HSE06 on r2SCAN+rVV10 geometries gives Ge-doped t-ZrO2 (P42/nmc, 6.25% Ge on cation sites) (εxx = εyy = +3% referred to the polar phase's (001) plane, this phase's own lowest-energy orientation, one SQS realization, Zr30Ge2O64) (remark: not checked against measurements; the tetragonal cell is distorted, and is tetragonal only on average) a theoretical VBM–CBM gap (counting any defect levels) of 5.6 eV.
HSE06 on r2SCAN+rVV10 geometries predicts that antipolar orthorhombic (Pbca) Hf0.5Zr0.5O2 with Sc on 6.25% of the cation sites and compensating vacancies on 1.56% of the O sites (clamped to the polar phase's (001) plane at +2% biaxial strain, in its own lowest orientation, one quasi-random Hf15Zr15Sc2O63 cell) (remark: not checked against measurements) has a theoretical VBM–CBM gap (counting any defect levels) of 5.2 eV.
DFT (PBEsol) gives P42/nmc-phase ZrO2 whose cation sites are 12.5% Ga and whose O sites are 3.12% vacant, the vacancies compensating the dopant (εxx = εyy = +2% referred to the polar phase's (111) plane, this phase's own lowest-energy orientation, one SQS realization, Zr28Ga4O62) (remark: not checked against measurements; the tetragonal cell is distorted, and is tetragonal only on average) a theoretical VBM–CBM gap (counting any defect levels) of 3.8 eV.
HSE06 on r2SCAN+rVV10 geometries predicts that antipolar orthorhombic (Pbca) HfO2 where Y occupies 6.25% of the cation sites and the O sublattice has 1.56% compensating and 3.12% uncompensated vacancies (unstressed, disorder represented by a single Hf30Y2O61 quasirandom cell) (remark: not checked against measurements) has a theoretical VBM–CBM gap (counting any defect levels) of 2.1 eV.